WC run on B2 AuMg [Pm-3m, cubic], under biaxial strain of +2.25% in the (001) plane (remark: without LO-TO splitting) finished: highest optical phonon frequency at Γ = 211 1/cm
hybrid DFT (HSE06) run on Cu2Ga2Se3Te [C2], +3.6% shear strain between [100] and [010] (remark: without LO-TO splitting) finished: highest optical phonon frequency at Γ = 245 1/cm
DFT-PBEsol run on Pd2Cu2Sn [I4mm, tetragonal], fixed Au2Cu2Sn cell (remark: without LO-TO splitting) finished: highest optical phonon frequency at Γ = 160 1/cm
HSE03+SOC run on LiSr2CuO4 [P4/mmm, tetragonal] (remark: without LO-TO splitting) finished: highest optical phonon frequency at Γ = 608 1/cm
DFT-PBEsol run on WTa3C4 [Amm2, orthorhombic] (remark: without LO-TO splitting) finished: highest optical phonon frequency at Γ = 731 1/cm
MACE-MPA-0 (machine-learned potential) run on CaTl2GeSe4 [I-42m] (remark: without LO-TO splitting) finished: highest optical phonon frequency at Γ = 235 1/cm
DFT-PBEsol run on Ga2TaAsO8 [Cmmm], -3.6% biaxial strain in the (010) plane (remark: without LO-TO splitting) finished: highest optical phonon frequency at Γ = 992 1/cm
MACE-MPA-0 (machine-learned potential) run on Ti4WCu3 [P4/mmm, tetragonal] (remark: without LO-TO splitting) finished: highest optical phonon frequency at Γ = 231 1/cm
PET-OMAD-S (machine-learned potential) run on Al2AsSb [P-4m2], +1.2% biaxial strain in the (001) plane (remark: without LO-TO splitting) finished: highest optical phonon frequency at Γ = 342 1/cm
PET-MAD-S 1.6 (machine-learned potential) run on Sc3InS [Pm-3m, cubic] (remark: without LO-TO splitting) finished: highest optical phonon frequency at Γ = 496 1/cm
N12 run on Cs2SnCl5I [I4mm, tetragonal] (remark: without LO-TO splitting) finished: highest optical phonon frequency at Γ = 289 1/cm
SevenNet-0 (machine-learned potential) run on Cu3Au-type Mn3Ge (remark: without LO-TO splitting) finished: highest optical phonon frequency at Γ = 227 1/cm
DFT-PBEsol run on Hf2Zr3N4 [P-3m1] (remark: without LO-TO splitting) finished: highest optical phonon frequency at Γ = 524 1/cm
HSE06+D3(BJ) run on ordered HfSe1.5Te0.5 [P3m1, trigonal] (remark: without LO-TO splitting) finished: highest optical phonon frequency at Γ = 237 1/cm
DFT-PBEsol run on Ga5N4P [Imm2, orthorhombic] (remark: without LO-TO splitting) finished: highest optical phonon frequency at Γ = 648 1/cm
DFT (r2SCAN) run on La2SH4 [R-3m, rhombohedral] (remark: without LO-TO splitting) finished: highest optical phonon frequency at Γ = 1108 1/cm